Computed values

clean (111) surface of aluminum, band of the rock of CH3 bonded to N (mixed with the motion of the slab's own bonds; Al-N stretch of N bonded to Al and two C; the 4th highest in wavenumber of 4 such; one mode per cell) at the reacting site after the step SiMe3(NMe2) → SiMe3* + NMe2*, lateral cell size 1.1 nm² by r2SCAN+rVV10 (remark: not checked against measurements; the product may have lower forms) => infrared intensity (per cell, field normal to the surface) 0.7 km/mol
low-cristobalite SiO2(101) (single-silanol coverage: 4.9 nm⁻²), band of the bend of OH bonded to Si (mixed with the Si-O stretch of OH bonded to Si; motion of the slab's own bonds; the lower in wavenumber of 2 such; 2 modes per cell) at the reacting site before the step O-HfCl3* + Me2NNH2 → O-HfCl2(NHNMe2)* + HCl (earlier: HfCl4 binds at O-H and loses Cl as HCl), lateral cell size 1.6 nm² by GGA-PBEsol (remark: not checked against measurements; less sure, as it couples to atoms that were held) => infrared intensity (per cell, field normal to the surface) 53 km/mol
clean (111) surface of iridium, band of the Ir-C stretch of CH3 bonded to Ir (one mode per cell) at the reacting site after the step Pt(MeCp)Me3 → Pt(MeCp)Me2* + Me*, lateral cell size 1.0 nm² by rev-vdW-DF2 (remark: not checked against measurements; other bonds also changed, which the equation doesn't show; the product may have lower forms) => infrared intensity (per cell, field normal to the surface) 0.0 km/mol
clean (110) surface of molybdenum, band of the antisymmetric N-C stretch of CH3 bonded to N (mixed with the rock of CH3 bonded to N; one mode per cell) at the reacting site before the step NMe2* + H* → HNMe2 (earlier: HNMe2 dissociates at a bond to H), lateral cell size 1.1 nm² by rev-vdW-DF2 (remark: not checked against measurements) => infrared intensity (per cell, field normal to the surface) 0.0 km/mol
hydroxylated α-Al2O3(0001), with 15.3 bridging OH per nm², band of the bend of OH bonded to two Al (mixed with the bend of OH bonded to two Al and Hf; the highest in wavenumber of 3 such; one mode per cell) at the reacting site before the step O-H* + (O)2HfCl2* → (O)3HfCl* + HCl (earlier: HfCl4 binds at O-H and loses Cl as HCl, then the grafted group loses Cl as HCl to another O-H), 1.4 nm² cell by rev-vdW-DF2 (remark: not checked against measurements) => infrared intensity (per cell, field normal to the surface) 0.0 km/mol
bare Ge(001)-2×1, band of the bend of GeH bonded to three Ge (2 modes per cell) at the reacting site after the step PH3(g) → PH2* + H* (at the two atoms of one dimer (bare Ge and bare Ge)), lateral cell size 2.6 nm² by r2SCAN+rVV10 (remark: not checked against measurements; the product may have lower forms) => infrared intensity (per cell, field normal to the surface) 0.5 km/mol
amorphous InGaZnO4 with 6.9 OH per nm², band of the bend of OH bonded to two Zn (mixed with the twist of SiH2 bonded to two O; the higher in wavenumber of 2 such; one mode per cell) at the reacting site after the step O-H* + O-SiH2(NEt2)* → (O)2SiH2* + HNEt2 (earlier: SiH2(NEt2)2 binds at O-H and loses NEt2 as HNEt2), 1.2 nm² cell by GGA-PBEsol (remark: not checked against measurements; one small patch, and a learned potential made the glass; the product may have lower forms; rough, from few k-points) => infrared intensity (per cell, summed over both in-plane directions) 200 km/mol
hydroxylated monoclinic HfO2(-111), with 2.3 terminal OH and 2.3 bridging OH per nm², band of the Al-O stretch of OH bonded to Al and Hf (mixed with the bend of OH bonded to Al and Hf; one mode per cell) at the reacting site after the step O-H* + AlMe3 → O-AlMe2* + CH4, 1.3 nm² cell by r2SCAN+rVV10 (remark: not checked against measurements; the product may have lower forms) => infrared intensity (per cell, field normal to the surface) 15 km/mol
Si(111), with one OH on each top Si atom, band of the O-H stretch of OH bonded to Si (5 modes per cell) at the reacting site before the step O-H* + SiMe3(NMe2) → O-SiMe3* + HNMe2, 1.2 nm² cell by r2SCAN+rVV10 (remark: not checked against measurements; an idealized termination) => infrared intensity (per cell, field normal to the surface) 79 km/mol
β-phase Si3N4 (0001) surface with areal densities of 6.0 NH2/nm² and 6.0 NH/nm², band of the antisymmetric Si-N stretch of NH bonded to two Si (2 modes per cell) at the reacting site after the step N-H* + HfI4 → N-HfI3* + HI, lateral cell size 1.5 nm² by GGA-PBEsol (remark: not checked against measurements; the product may have lower forms; rough, from few k-points) => infrared intensity (per cell, summed over both in-plane directions) 680 km/mol
O/Ru(0001) at θ = 1/4 ML, hcp hollow sites, (2×2), band of the C-H stretch of CH2 bonded to C and Ru (the lower in wavenumber of 2 such; one mode per cell) at the reacting site after the step Pt(MeCp)Me3 → C9H15Pt* + H* (Pt(MeCp)Me3 dissociates at a C-H bond of the ring's methyl), lateral cell size 1.0 nm² by GGA-PBEsol (remark: not checked against measurements; the product may have lower forms) => infrared intensity (per cell, field normal to the surface) 0.5 km/mol
bare Ta(110), band of the bend of CH bonded to two C and Ta (mixed with the C-C stretch of CH bonded to two C and Ta; bend of CH bonded to two C and two Ta; the higher in wavenumber of 2 such; one mode per cell) at the reacting site after the step RuCp2 → Ru(C5H5)* + C5H5*, 1.2 nm² cell by rev-vdW-DF2 (remark: not checked against measurements; the product may have lower forms) => infrared intensity (per cell, field normal to the surface) 0.0 km/mol
zinc-blende ZnS(110) with 1 ML of H2S (one per surface Zn), one-third dissociated into SH and H, band of the free S-H stretch of hydrogen-bonded SH2 bonded to Zn (one mode per cell) at the reacting site after the step S-H* + HfCl4 → S-HfCl3* + HCl, lateral cell size 1.2 nm² by r2SCAN+rVV10 (remark: not checked against measurements; the product may have lower forms) => infrared intensity (per cell, field normal to the surface) 0.4 km/mol
OH-terminated 4H-SiC(0001) (one OH per surface Si atom), band of the bend of OH bonded to Si (the higher in wavenumber of 2 such; one mode per cell) at the reacting site before the step O-H* + HfCl4 → O-HfCl3* + HCl, lateral cell size 1.0 nm² by GGA-PBEsol (remark: not checked against measurements; an idealized termination) => infrared intensity (per cell, field normal to the surface) 340 km/mol
GaN(10-10) surface with each top-layer Ga capped by one NH2 and each top-layer N by one H, band of the symmetric N-H stretch of weakly hydrogen-bonded NH2 bonded to Ga (4 modes per cell) at the reacting site before the step N-H* + HfCl4 → N-HfCl3* + HCl, lateral cell size 1.0 nm² by GGA-PBEsol (remark: not checked against measurements) => infrared intensity (per cell, field normal to the surface) 0.1 km/mol
clean (111) surface of copper, band of the skeletal bend at CH bonded to two C and Ru (mixed with the antisymmetric Ru-C stretch of CH bonded to two C and Ru; 2 modes per cell) at the reacting site after the step RuCp2 → Ru(C5H5)* + C5H5*, lateral cell size 0.9 nm² by GGA-PBEsol (remark: not checked against measurements; the product may have lower forms) => infrared intensity (per cell, field normal to the surface) 0.1 km/mol